DFT results

Compound  Space group  Method  Remark  Result
Ba1 Pt1 Te1  No. 187  r2SCAN+rVV10  -  mean Bader charge (Ba) 1.36 e; mean Bader charge (Pt) -0.93 e; mean Bader charge (Te) -0.43 e
layered perovskite BaLa2In2O7  -  r2SCAN meta-GGA  -  mean Bader charge (Ba) 1.57 e; mean Bader charge (La) 2.12 e; mean Bader charge (In) 1.93 e; mean Bader charge (O) -1.38 e
C8H12Li2N2O13  No. 11  r2SCAN+rVV10 shifted to the HSE06 gap  -  onset of direct absorption at 1 per μm 4.33 eV; calculated onset above band gap 0.26 eV; onset of direct absorption at 10 per μm 4.67 eV; direct absorption at 589 nm 0.00 per μm; efficiency of an ideal solar cell 0.5 μm thick by direct absorption 0.0 %
GaAlGe  F-43m  r2SCAN meta-GGA  -  reflectance (450 nm) 88 %; reflectance (550 nm) 89 %; reflectance (633 nm) 88 %; reflectance (650 nm) 87 %
Nb2Mn3Fe  P63/mmc  r2SCAN meta-GGA  -  states at the Fermi level 0.75 per eV per atom
As2 Sn1 Sr2  No. 127  r2SCAN+rVV10  -  interband ε2 (3 eV) 9.0; interband ε2 (5 eV) 6.1
Pb3(IO3)2Cl4  C2/c  r2SCAN meta-GGA  -  electron density of states mass 2.1 m_e; effective density of conduction states at 300 K 7.6e+19 per cm³; distance to the next conduction band 0.14 eV; hole mass 3.1 m_e; hole density of states mass 4.5 m_e; effective density of valence states at 300 K 2.4e+20 per cm³
Au1 Ca2 Pt2  No. 15  r2SCAN meta-GGA  -  nearest neighbours (Pt–Pt) 2.63 Å; nearest neighbours (Pt–Au) 2.71 Å; nearest neighbours (Ca–Pt) 2.96 Å
Br6 Ce1 K2 Tl1  No. 14  r2SCAN+U  -  volume 37.8 Å³ per atom
Ag1 Ba2 Ga4 Pd3  No. 115  r2SCAN meta-GGA  -  width of hyperbolic range 0.00 eV; mean interband ε2 from 800 to 2500 nm 42
Cl6 Ge1 K1 Y1  No. 163  r2SCAN+rVV10  -  bulk modulus 19 GPa
Se2 Te1 Zn3  No. 9  r2SCAN+rVV10  -  electrons per atom (filled shells, Se 4p) 5.2; band centre from the valence band top (filled shells, Se 4p) -2.81 eV
Fe2 Zn20 Zr1  No. 227  r2SCAN meta-GGA  -  log moment slope with log volume 2.11; hydrostatic bulk modulus 103 GPa
Nb6 O13  No. 12  r2SCAN meta-GGA  metallic, and in good metals electrons carry most of the heat  bulk over shear modulus 3.21; longitudinal sound speed 7.12 km/s; transverse sound speed 3.34 km/s; mean sound speed 3.76 km/s; Debye temperature 469 K; minimum lattice thermal conductivity 1.3 W/(m K)
Na2Li2NiF6  P-31m  r2SCAN+U  -  volume 10.6 Å³ per atom
Eu1 O8 Ti1 V2  No. 5  HSE06 hybrid DFT  -  calculated least direct gap 0.31 eV
Au1 F6 Na2  No. 14  r2SCAN meta-GGA  -  nearest neighbours (Au–F) 1.93 Å; nearest neighbours (Na–F) 2.31 Å
Cu2 Pd4 Zr3  No. 12  r2SCAN meta-GGA  -  absorption of a small sphere in water (400 to 700 nm) 11 μm²/μm³; absorption of a small sphere in water (700 to 1350 nm) 5.4 μm²/μm³
F7 Rb3 Y1  No. 8  r2SCAN meta-GGA  -  electron mass (along b) 6.8 m_e; electron mass (at 6° from the normal to the bc plane) 7.5 m_e; electron mass (at 6° from c) 13 m_e
Cd1 O12 P4 Sr1  No. 14  r2SCAN meta-GGA  -  distance to the next valence band 0.00 eV
Fe2 O13 V4  No. 14  r2SCAN+U  -  Neel temperature 8.7 K; mean field temperature 25 K; Curie Weiss temperature -24 K; magnon bandwidth 2.7 meV; fastest magnon speed 1.4 km/s
Al1 Cu6 Si1  No. 123  r2SCAN meta-GGA  -  absorption of a small sphere in water (400 to 700 nm) 23 μm²/μm³; absorption of a small sphere in water (700 to 1350 nm) 3.1 μm²/μm³
Ag1 Ge1 Li4  No. 63  r2SCAN meta-GGA  -  resistivity times mean free path along worst axis 26.5 ×10⁻¹⁶ Ω m²
Fe4 Ti3 Zn1  No. 123  r2SCAN meta-GGA  -  interband ε2 (3 eV) 17; interband ε2 (5 eV) 8.1